- YGaAl2N4 (C2/m): TASK electron effective mass m* 0.47 m_e
- Cd2HgZnS4 (P1): WC directional harmonic mean hole mass ⟨1/m_h*⟩⁻¹ 0.309 m_e, energy per atom referenced to the Pm-ordered phase with 62% unlike pairs -2.553 meV per atom
- Ba2Pd6GeAs (R-3m): optB86b-vdW density of states N(E) averaged over approximately E_F ± 0.2 eV 0.422 states/eV per atom
- willemite-II N4Si3, (001) biaxial strain, ε = +1%: PBEsol density 3.430 g/cc, mean nearest-neighbour (NN) spacing 1.752 angstrom, shortest Si–neighbor distance in the first coordination shell 1.752 angstrom, longest Si–X distance (X = first-shell neighbor) 1.755 angstrom, relative change in the (001) interplanar spacing -1.077 %; vs expt.: unstrained N4Si3 (amorphous): density = 3.1 g/cm³ (298 K)
- monoclinic As2Mg2PSbSi2 (No. 5): r²SCAN density 3.493 g/cc, mean nearest-neighbour (NN) spacing 2.394 angstrom, unit-cell edge length a 12.19 angstrom, unit-cell edge length b 5.972 angstrom, c-axis lattice parameter 6.008 angstrom, conventional-cell β 117.7 °
- rhombohedral BrEu2P (No. 166), uniaxial ε_[11-20] = +2%, ε_⊥ = 0: PBEsol (remark: doubtful: the average over energy may be far from the value at the Fermi level itself, and can even change the other way) density of states N(E) averaged over approximately E_F ± 0.2 eV 2.693 states/eV per atom
- rhombohedral BiCa2IrO6 (No. 148): MACE-MPA-0 (machine-learned potential) incompressibility 108 GPa
- Sr2HfNbO6 (P4/mmm): optB88-vdW density of states N(E) averaged over approximately E_F ± 0.2 eV 0.248 states/eV per atom
- monoclinic Ag3P11 (No. 8), at a pressure of 4.5 GPa: revTPSS electron effective mass m* 0.43 m_e
- hexagonal Bi2P2Ti3Zr (No. 187), P3m1 atomic arrangement with 23% mixed pairs: r²SCAN (remark: doubtful: a label or description may not fit the structure that was computed) E_f -0.92 eV per atom
- monoclinic AuCu3La4Rh2 (No. 8), (001) biaxial strain, ε = +1%: PET-MAD-S 1.6 (machine-learned potential) energy difference ΔE with respect to the unstrained lattice 0.938 meV per atom, average in-plane stress (tensile positive) 0.633 GPa
- NaAg2YCl6 (R3): r²SCAN (remark: without LO-TO splitting) highest Γ-point phonon frequency 265 cm^-1
- monoclinic Mg2Mn2S3Se (No. 8), uniaxial ε_[001] = +3%, ε_⊥ = 0: M06-2X magnetic moment per atom 0.00 μB/atom
- monoclinic Br4I2K2Ti (No. 12), at a pressure of 1.5 GPa: PBEsol strong-absorption edge at α = 10 × 10⁴ cm⁻¹ 1.282 eV, reflectance R at λ = 589 nm 20.31 %, refractive index at 589 nm 2.067, extinction coefficient κ (λ = 589 nm) 0.985, refractive index at 193 nm 2.296, extinction coefficient κ (λ = 193 nm) 0.657
- orthorhombic AuNb (No. 62): HISS density of states N(E) averaged over approximately E_F ± 0.4 eV 0.537 states/eV per atom
- cubic AgSn (No. 221): r²SCAN unit-cell edge length a 3.535 angstrom, density 8.518 g/cc, mean nearest-neighbour (NN) spacing 3.061 angstrom, smallest separation between any tin atom and another atom 3.061 angstrom
- rhombohedral Ag4As2Mg (No. 166): vdW-DF-cx calculated E_gap 0.00 eV
- Au7Al (I4/mmm): vdW-DF (remark: doubtful: it includes the strain energy of another functional's geometry) E_f -0.03 eV per atom
- tetragonal Cr2ScSi2 (No. 139): PBEsol+DMFT (remark: not the ground state) max. long-lived d moment (PM state) 0.779 μ_B, maximum equal-time d-shell moment 2.096 μ_B, ratio of the quasiparticle effective mass to the band mass 1.699
- monoclinic Li2S6Sc2Si (No. 9): RS-DDH calculated E_gap 4.20 eV
- tetragonal CTe2 (No. 136), at a pressure of 3 GPa: HSE12+SOC calculated E_gap 0.62 eV
- trigonal Hg3S5Se3Zn5 (No. 156), (0001) biaxial strain, ε = +1%: r²SCAN relative change in the (0001) interplanar spacing -0.697 %
- monoclinic AlBPSb (No. 6): MS-B86bl density of states N(E) averaged over approximately E_F ± 0.2 eV 0.091 states/eV per atom
- monoclinic Co4IrNi3 (No. 10): PBEsol E_f 0.04 eV per atom
- orthorhombic AuPd2Sn2 (No. 51): TM density of states N(E) averaged over approximately E_F ± 0.2 eV 0.385 states/eV per atom
- trigonal Co2Cu3Ti5 (No. 156): PET-OMat-S (machine-learned potential) lowest optical-branch frequency at the BZ center (negative for an imaginary mode) 32.38 cm^-1
- TlSe-type GaInTe2, +2% [100] uniaxial strain: PBEsol energy difference ΔE with respect to the unstrained lattice 1.202 meV per atom, uniaxial stress (+ tensile, − compressive) 0.703 GPa
- monoclinic Mo2STe3 (No. 6): HSE06 density of states N(E) averaged over approximately E_F ± 0.2 eV 0.140 states/eV per atom
- tetragonal MgPb4SSe4 (No. 87): LDA (VWN) (remark: doubtful: the k-points may have missed a band edge, or a crossing of bands) calculated min. direct gap 0.922 eV
- CdBr2, sheet, +1% uniaxial strain in its plane, at right angles to a shortest lattice vector: r²SCAN lowest optical-branch frequency at the BZ center (negative for an imaginary mode) 74.67 cm^-1
- rhombohedral AgMg4Pd2Rh (No. 166), (0001) biaxial strain, ε = +2%: PBEsol volume 16.2 Å^3/atom
- rhombohedral AuBiCs3Rb2Sb (No. 160): HSE06 E_f -0.49 eV per atom